First-principles data

r²SCAN0 gives ScGaO3 (R32) a theoretical band gap of 6.91 eV. PET-OMAD-S (machine-learned potential) gives TaNbMo₂As₈ (P1, no. 1) a shear modulus (Hill average) of 79.54 GPa, a Young's modulus (Hill average) of 199.8 GPa, a highest zone-centre vibration of the computed cell of 278.6 cm⁻¹, an energy of mixing from NbMoAs4 and TaMoAs4 in the Cm structure of -0.196 meV/atom, a Poisson's ratio (Hill average) of 0.256 and a longitudinal speed of sound in a polycrystal of 5.311 km/s. PBE predicts that Cu₂SeS₃ (Pm, no. 6) has a formation energy of -0.09 eV/atom. PBEsol gives TaMoN₂ (P3m1, no. 156) a formation energy of -0.59 eV/atom.